First-principles data

Within r2SCAN+U, Sr2NiF8 (space group #12) (remark: elastically unstable) is found to have a second-order elastic constant C11 of 131 GPa, a second-order elastic constant C12 of 15.3 GPa, a second-order elastic constant C13 of 61.3 GPa, a second-order elastic constant C22 of 103 GPa, a second-order elastic constant C23 of 24.2 GPa and a second-order elastic constant C33 of 129 GPa.

Within DFT-r2SCAN, Sr2Ca3Rh2 (space group C2/m) is found to have a second-order elastic constant C46 of -1.4 GPa.

Within DFT-r2SCAN, TiSi2O6 (space group #15) is found to have a second-order elastic constant C46 of -5.0 GPa.

alpha-FeP4 (space group P21/c) was studied in DFT-r2SCAN, where its second-order elastic constant C11 equals 276 GPa, its second-order elastic constant C12 equals 75.9 GPa, its second-order elastic constant C13 equals 78.7 GPa, its second-order elastic constant C22 equals 283 GPa, its second-order elastic constant C23 equals 78.8 GPa and its second-order elastic constant C33 equals 265 GPa.

Within r2SCAN+U, BaCo3O6 (space group C2/m) is found to have a second-order elastic constant C11 of 280 GPa, a second-order elastic constant C12 of 79.9 GPa, a second-order elastic constant C13 of 47.0 GPa, a second-order elastic constant C22 of 277 GPa, a second-order elastic constant C23 of 49.2 GPa and a second-order elastic constant C33 of 191 GPa.

Within DFT-r2SCAN, Sr2YHfO6 (space group #14) is found to have a second-order elastic constant C46 of 3.8 GPa.

C4H7KO6 (space group #9) was studied in r2SCAN+rVV10, where its second-order elastic constant C11 equals 33.2 GPa, its second-order elastic constant C12 equals 18.1 GPa, its second-order elastic constant C13 equals 25.2 GPa, its second-order elastic constant C22 equals 37.8 GPa, its second-order elastic constant C23 equals 16.4 GPa and its second-order elastic constant C33 equals 105 GPa.

Within r2SCAN+rVV10, ordered Ba1.5Sr0.5Zn (space group #99) is found to have a second-order elastic constant C11 of 35.5 GPa, a second-order elastic constant C12 of 8.9 GPa, a second-order elastic constant C13 of 8.1 GPa, a second-order elastic constant C33 of 26.0 GPa, a second-order elastic constant C44 of 8.3 GPa and a second-order elastic constant C66 of 13.5 GPa.

YMoB3 (space group P21/m) was studied in DFT-r2SCAN, where its second-order elastic constant C44 equals 178 GPa, its second-order elastic constant C55 equals 147 GPa, its second-order elastic constant C66 equals 165 GPa, its second-order elastic constant C15 equals -17.9 GPa, its second-order elastic constant C25 equals 1.9 GPa and its second-order elastic constant C35 equals 34.7 GPa.

La3Au4Si2 (space group #12) was studied in DFT-r2SCAN, where its second-order elastic constant C11 equals 130 GPa, its second-order elastic constant C12 equals 71.9 GPa, its second-order elastic constant C13 equals 65.1 GPa, its second-order elastic constant C22 equals 177 GPa, its second-order elastic constant C23 equals 70.5 GPa and its second-order elastic constant C33 equals 130 GPa.

Ca6RhBi2 (space group #189) was studied in r2SCAN+rVV10, where its second-order elastic constant C11 equals 69.8 GPa, its second-order elastic constant C12 equals 25.9 GPa, its second-order elastic constant C13 equals 24.2 GPa, its second-order elastic constant C33 equals 65.3 GPa and its second-order elastic constant C44 equals 25.9 GPa.

C17H18O3 (space group #2) was studied in r2SCAN+rVV10, where its second-order elastic constant C44 equals 4.7 GPa, its second-order elastic constant C55 equals 8.6 GPa, its second-order elastic constant C66 equals 5.4 GPa, its second-order elastic constant C14 equals 0.1 GPa, its second-order elastic constant C15 equals -1.2 GPa and its second-order elastic constant C16 equals -2.9 GPa.